DFT results

compound	space group	theory	effective hole mass m_h* along the direction of largest mass [m_0]	hole density-of-states effective mass [m_0]	energy separation between the highest and second-highest valence bands at the VBM k-point [eV]	smallest separation ΔE_min to the next band for near-edge hole states [eV]
Ac1 Ba2 Bi1 O6	I4/m	r²SCAN	1.87	4.05	0.17	0.09
Cr5 Na1 Se8	C2/m	r²SCAN	10.9	1.78	0.06	0.03